With TASK, we obtain for Ga_Si near the SiO2/GaN polar-face interfaces (a-SiO2/GaN(0001) Ga-face, interface 1, 2.0 Å into the a-SiO2, site bonded to 4 O) (remark: one site in one model; shallow levels aren't counted) a charge state with minimum formation energy at the GaN VBM of 0.00 e and a stable charge state at the CBM of GaN of -1 e.
With TASK, we obtain for V_O + F near the Al2O3/GaN(0001) interface (a-Al2O3/GaN(0001) Ga-face, interface 1, 1.1 Å into the a-Al2O3) (remark: one site in one model; shallow levels aren't counted; includes a wider rearrangement of the stack; its depth differs with its charge) a charge state with minimum formation energy at the GaN VBM of 1 e and a stable charge state at the CBM of GaN of -1 e.
Calculations on a substitutional S at the N dangling-bond site (two Si neighbours) close to the Si3N4/GaN polar-face interfaces (a-Si3N4/GaN(000-1) N-face, interface 2, 2.5 Å into the a-Si3N4) with HSE06 hybrid DFT (remark: one site in one model; shallow levels aren't counted) yield a charge state with minimum formation energy at the GaN VBM of 2 e and a stable charge state at the CBM of GaN of 0.00 e.
Calculations on V_N + F near the Al2SiO5/GaN(0001) interface (Al2SiO5/GaN interface 1, gallium-polar (0001) orientation of the GaN, 1.5 Å into the GaN) with HISS (remark: one site in one model; shallow levels aren't counted; its depth differs with its charge) yield a charge state with minimum formation energy at the GaN VBM of 2 e and a stable charge state at the CBM of GaN of 0.00 e.
With HISS, we obtain for an N-vacancy defect near the interface of pseudomorphically strained Al0.5Ga0.5N on GaN(0001) (4.1 Å into Al0.5Ga0.5N from interface 2, N-face (000-1) GaN against Al0.5Ga0.5N, site bonded to 2 Al + 2 Ga) (remark: one site in one model; shallow levels aren't counted) a charge state with minimum formation energy at the GaN VBM of 3 e and a stable charge state at the CBM of GaN of -1 e.
Calculations on interstitial oxygen close to the interface between HfO2 and GaN(0001) (3.3 Å into the GaN from interface 1, the Ga face, (0001), of GaN against HfO2, bonded to 4 Ga at charge +2, bonded to 2 Ga + 1 N at charge 0) with HSE06 hybrid DFT (remark: one site in one model; shallow levels aren't counted; includes a wider rearrangement of the stack; the defect moves or rebonds away from this site) yield a charge state with minimum formation energy at the GaN VBM of 2 e and a stable charge state at the CBM of GaN of 0.00 e.